{"formula": "Sr3TeO4Br2", "sg": "Amm2, orthorhombic", "xc": "DFT-r2SCAN", "nearest neighbours (Te–O) [Å]": 1.99, "nearest neighbours (Sr–O) [Å]": 2.42, "nearest neighbours (Sr–Br) [Å]": 3.31}
{"formula": "Zr3NiRh2Al3", "sg": "P-62m, hexagonal", "xc": "DFT-r2SCAN", "nearest neighbours (Ni–Al) [Å]": 2.45, "nearest neighbours (Rh–Al) [Å]": 2.73, "nearest neighbours (Zr–Rh) [Å]": 2.76}
{"formula": "Ba10CuZn4W5O30", "sg": "C2/m, monoclinic", "xc": "DFT-r2SCAN", "nearest neighbours (W–O) [Å]": 1.89, "nearest neighbours (Cu–O) [Å]": 2.06, "nearest neighbours (Zn–O) [Å]": 2.08, "nearest neighbours (Ba–O) [Å]": 2.82}
{"formula": "La3PtGa3", "sg": "Imm2", "xc": "DFT-r2SCAN", "nearest neighbours (Pt–Ga) [Å]": 2.52, "nearest neighbours (Ga–Ga) [Å]": 2.62, "nearest neighbours (La–Pt) [Å]": 3.05, "nearest neighbours (La–Ga) [Å]": 3.20}
{"formula": "Ba2PdTeO6", "sg": "C2/m", "xc": "DFT-r2SCAN", "nearest neighbours (Te–O) [Å]": 1.93, "nearest neighbours (Pd–O) [Å]": 2.19, "nearest neighbours (Ba–O) [Å]": 2.65}
{"formula": "Sr3Au4Al4", "sg": "I-43m", "xc": "DFT-r2SCAN", "nearest neighbours (Au–Al) [Å]": 2.51, "nearest neighbours (Sr–Au) [Å]": 3.29}
{"formula": "MoNiRu", "sg": "P21/m", "xc": "DFT-r2SCAN", "nearest neighbours (Ni–Ni) [Å]": 2.53, "nearest neighbours (Mo–Ru) [Å]": 2.58}
{"formula": "Li5RuO6", "sg": "C2/m", "xc": "DFT-r2SCAN", "nearest neighbours (Ru–O) [Å]": 1.87, "nearest neighbours (Li–O) [Å]": 2.02}
{"formula": "RbV3Sb5", "sg": "P6/mmm", "xc": "r²SCAN+rVV10", "nearest neighbours (V–Sb) [Å]": 2.73, "nearest neighbours (V–V) [Å]": 2.73, "nearest neighbours (Rb–Sb) [Å]": 3.91}
{"formula": "AcVO3", "sg": "Imma, orthorhombic", "xc": "r²SCAN+U", "nearest neighbours (V–O) [Å]": 2.00, "nearest neighbours (Ac–O) [Å]": 2.53}
{"formula": "BaEuCu2Te2F2", "sg": "P4mm, tetragonal", "xc": "DFT-r2SCAN", "nearest neighbours (Eu–F) [Å]": 2.53, "nearest neighbours (Ba–F) [Å]": 2.65, "nearest neighbours (Cu–Te) [Å]": 2.66}
{"formula": "MgTiZnIn", "sg": "Pmmm, orthorhombic", "xc": "DFT-r2SCAN", "nearest neighbours (Mg–Zn) [Å]": 2.92, "nearest neighbours (Ti–In) [Å]": 2.92}
{"formula": "Nb13V3", "sg": "Amm2, orthorhombic", "xc": "DFT-r2SCAN", "nearest neighbours (Nb–V) [Å]": 2.78}
{"formula": "Ti2MoTe6", "sg": "C2/m", "xc": "r²SCAN+rVV10", "nearest neighbours (Ti–Te) [Å]": 2.71, "nearest neighbours (Mo–Te) [Å]": 2.78}
{"formula": "Ca2Pd4CuGa3", "sg": "P-4m2", "xc": "DFT-r2SCAN", "nearest neighbours (Pd–Ga) [Å]": 2.47, "nearest neighbours (Pd–Cu) [Å]": 2.55, "nearest neighbours (Ca–Pd) [Å]": 3.09}
{"formula": "MnH2Cl4", "sg": "C2/m, monoclinic", "xc": "r²SCAN+U+rVV10", "nearest neighbours (H–Cl) [Å]": 1.33, "nearest neighbours (Mn–Cl) [Å]": 2.50}
{"formula": "Ba2Cu2O5", "sg": "Pbam, orthorhombic", "xc": "DFT-r2SCAN", "nearest neighbours (Cu–O) [Å]": 1.83, "nearest neighbours (Ba–O) [Å]": 2.73}
{"formula": "Cs8O3I2", "sg": "C2/m, monoclinic", "xc": "r²SCAN+rVV10", "nearest neighbours (Cs–O) [Å]": 2.77, "nearest neighbours (Cs–I) [Å]": 3.80}
{"formula": "Ca4AuSn8", "sg": "Pmm2, orthorhombic", "xc": "DFT-r2SCAN", "nearest neighbours (Au–Sn) [Å]": 2.65, "nearest neighbours (Sn–Sn) [Å]": 2.92, "nearest neighbours (Ca–Sn) [Å]": 3.21, "nearest neighbours (Ca–Au) [Å]": 3.39}
{"formula": "NbPd4Zn5", "sg": "P4/mmm, tetragonal", "xc": "DFT-r2SCAN", "nearest neighbours (Pd–Zn) [Å]": 2.62, "nearest neighbours (Nb–Zn) [Å]": 2.82}
{"formula": "MnCrF4", "sg": "P2_1/c, monoclinic", "xc": "r²SCAN+U", "nearest neighbours (Cr–F) [Å]": 1.96, "nearest neighbours (Mn–F) [Å]": 2.07}
{"formula": "BaAg2MnS4", "sg": "I222, orthorhombic", "xc": "DFT-r2SCAN", "nearest neighbours (Mn–S) [Å]": 2.26, "nearest neighbours (Ag–S) [Å]": 2.48, "nearest neighbours (Ba–S) [Å]": 3.25}
{"formula": "NbVPd2", "sg": "P4/mmm, tetragonal", "xc": "DFT-r2SCAN", "nearest neighbours (V–Pd) [Å]": 2.73, "nearest neighbours (Nb–Nb) [Å]": 2.78}
{"formula": "CoSn2O5", "sg": "Cmcm, orthorhombic", "xc": "r²SCAN+U", "nearest neighbours (Co–O) [Å]": 1.97, "nearest neighbours (Sn–O) [Å]": 2.00}
{"formula": "Sc4Sb2O", "sg": "I4/mmm, tetragonal", "xc": "DFT-r2SCAN", "nearest neighbours (Sc–O) [Å]": 2.10, "nearest neighbours (Sc–Sb) [Å]": 2.92}
{"formula": "TbAu2In", "sg": "Fm-3m", "xc": "DFT-r2SCAN", "nearest neighbours (Au–In) [Å]": 3.01, "nearest neighbours (Tb–Au) [Å]": 3.01}
{"formula": "CaNiSi2", "sg": "P63/mmc", "xc": "DFT-r2SCAN", "nearest neighbours (Ni–Si) [Å]": 2.32, "nearest neighbours (Ca–Si) [Å]": 3.01}
{"formula": "CuNiCr2O8", "sg": "C2/m, monoclinic", "xc": "r²SCAN+U", "nearest neighbours (Cr–O) [Å]": 1.61, "nearest neighbours (Cu–O) [Å]": 1.91, "nearest neighbours (Ni–O) [Å]": 2.00}
{"formula": "Ba2AlSb2", "sg": "Ibam", "xc": "r²SCAN+rVV10", "nearest neighbours (Al–Sb) [Å]": 2.80, "nearest neighbours (Ba–Al) [Å]": 3.45}
{"formula": "Ni4Pd4Pt", "sg": "I4/mmm, tetragonal", "xc": "DFT-r2SCAN", "nearest neighbours (Ni–Pd) [Å]": 2.61, "nearest neighbours (Pd–Pt) [Å]": 2.63}
{"formula": "ThMn12-type YFe12", "xc": "DFT-r2SCAN", "nearest neighbours (Fe–Fe) [Å]": 2.39, "nearest neighbours (Y–Fe) [Å]": 3.04}
{"formula": "Na2NiHfO4", "sg": "P2/m, monoclinic", "xc": "r²SCAN+U", "nearest neighbours (Hf–O) [Å]": 2.07, "nearest neighbours (Ni–O) [Å]": 2.13, "nearest neighbours (Na–O) [Å]": 2.33}